Calculated properties

Calculations on the gas-phase formation of Mo(CH3)2Cl3 and Al(CH3)2Cl from Mo(CH3)Cl4 and Al(CH3)3 via ligand exchange with ωB97X-D3(BJ) yield a length of the first reactant's molybdenum–chlorine bond undergoing reaction of 2.24 Å, a BO_Mayer(Mo–Cl) of the reacting bond in reactant 1 of 1.11, an atomic charge of Mo in the first reactant from Hirshfeld population analysis of 0.66 e, a length of the aluminum–carbon bond that reacts in the second reactant of 1.96 Å, a Mayer's bond order for the reacting aluminum-carbon bond in the second-listed reactant of 1.05 and a q(Al) (Hirshfeld, second reactant) of 0.59 e.

With ωB97X-D3(BJ), we obtain for the reactant complex of the gas-phase protolysis MoCp2Cl2 + N2H4 → Mo(NH2NH)Cp2Cl + HCl (calculated as a singlet) a d(Mo–Cl) for the bond broken by the reaction of 2.45 Å, a molybdenum-chlorine bond order from Mayer analysis for the bond that the reaction breaks of 0.84, a d(H–N) for the bond broken by the reaction of 1.02 Å, a hydrogen-nitrogen bond order from Mayer analysis for the bond that the reaction breaks of 0.96, a Mo-N internuclear distance for the bond formed in going from reactants to products of 4.11 Å and a Mayer bond index of the Mo-N bond that the reaction creates of 0.00.

With ωB97X-D3(BJ), we obtain for the transition state of the gas-phase ligand exchange MoCp2Cl2 + BH3 → MoHCp2Cl + BH2Cl (on the S = 0 spin surface) a breaking molybdenum–chlorine bond distance of 3.12 Å, a Mayer bond order of the breaking Mo–Cl bond of 0.26, a breaking boron–hydrogen bond distance of 1.23 Å, a Mayer bond order of the breaking B–H bond of 0.72, a d(Mo–H) of the forming bond of 2.25 Å and a Mayer bond order between the bond-forming Mo and H atoms of 0.20.